Computed values

free-standing (101) slab of polar orthorhombic (Pca21) ZrO$_2$ with 8 cation layers, clean slab at -1.5% equibiaxial strain, polar axis along [001], surfaces named for the initial (as-cut) polarization direction
functional: PBEsol on r2SCAN+rVV10 geometries
remark: not checked against measurements
E$_{rel}$ of the parent bulk at equal strain (ref. unstrained bulk m-phase, P21/c): 64.1 meV per cation

substrate-free HfO$_2$ film 8 cation layers thick, cut parallel to the (112) plane of the tetragonal P42/nmc crystal, Miller indices referred to a 3.6 × 3.6 × 5.2 Å cell, under -3% biaxial strain, clean surfaces
functional: PBEsol on r2SCAN+rVV10 geometries
remark: not checked against measurements
E$_{rel}$ of the parent bulk at equal strain (ref. unstrained bulk m-phase, P21/c): 196.3 meV per cation